* hydroxylated (-111) face of monoclinic-phase HfO2 bearing 2.3 terminal and 2.3 bridging OH groups per square nanometer, Cl atom (bonded to Zr, and to 2 Hf of the surface) of intact adsorbed ZrCl4, coverage = 0.76/nm2: PBEsol ΔSCF on r2SCAN+rVV10 geometries (remark: its lab check passed, but had no case like this; at best metastable, as a reacted form is lower; a bond of the surface opens) binding energy Eb of the chlorine 2p3/2 level with respect to the vacuum level of the surface without adsorbates (calibrated to one measured line) 203.57 eV
* clean (0001)-oriented α-Al2O3 surface, Cl atom (bonded to Al of the surface) of reacted SiHCl3 (split into Cl2HSi (on Al and O) and Cl (on Al)), coverage = 0.73/nm2: PBEsol ΔSCF on r2SCAN+rVV10 geometries (remark: its lab check passed, but had no case like this; other products may be lower) binding energy Eb of the chlorine 2p3/2 level with respect to the vacuum level of the surface without adsorbates (calibrated to one measured line) 203.58 eV
* Cl-terminated Si(100)-(2×1) (one Cl per dimer atom), surface Cl atom (bonded to Si; level with the surface's top heavy atom; one of 8 alike): PBEsol ΔSCF on r2SCAN+rVV10 geometries Cl 2p3/2 CEBE (vs. vacuum, calibrated to one measured line) 204.49 eV
* (101)-oriented α-cristobalite SiO2 with a single-silanol surface concentration of 4.9 × 10¹⁴ cm⁻², Cl atom (in CH3AlCl; bonded to Al; accepting an H bond from O) of the adsorbed product of the step O-H* + AlMe2Cl → O-AlMeCl* + CH4, coverage = 0.61/nm2: HSE06 ΔSCF on r2SCAN+rVV10 geometries (remark: its lab check passed, but had no case like this; the product may have lower forms) binding energy Eb of the chlorine 2p3/2 level with respect to the vacuum level of the surface without adsorbates (calibrated to one measured line) 204.85 eV
* bare Mo(110), Cl atom (bonded to Si, and to Mo of the surface) of intact adsorbed SiH2Cl2, coverage 0.89 per nm²: RPBE ΔSCF on r2SCAN+rVV10 geometries (remark: its lab check passed, but had no case like this; at best metastable, as a reacted form is lower) Cl 2p3/2 binding energy (referenced to the Fermi level, calibrated to one measured line) 198.90 eV
* (2×2)-O/Ru(0001) (0.25 ML, hcp hollow), Cl atom (in Cl3Hf; bonded to Hf, and to Ru of the surface; one of 2 alike) of the adsorbed product of the step HfCl4 → HfCl3* + Cl*, coverage = 0.99/nm2: PBEsol ΔSCF on r2SCAN+rVV10 geometries (remark: its lab check passed, but had no case like this; the product may have lower forms) Cl 2p3/2 binding energy (referenced to the Fermi level, calibrated to one measured line) 198.57 eV
* adsorbate-free Ir (111) facet, Cl atom (bonded to 3 Ir of the surface; one of 2 alike) of the adsorbed product of the step SiH2Cl* → SiH2* + Cl* (earlier: SiH2Cl2 dissociates at its bond to Cl), coverage = 0.98/nm2: r2SCAN ΔSCF on r2SCAN+rVV10 geometries (remark: its lab check passed, but had no case like this; one H had left the Si atom beforehand, which the equation doesn't show; the product may have lower forms) Cl 2p3/2 binding energy (referenced to the Fermi level, calibrated to one measured line) 198.64 eV